Computed values

At the rMS-RPBEl level, La₃Sn₄Bi (I4/mcm) shows a density of states within about 0.4 eV of the Fermi energy of 0.571 states/eV per atom.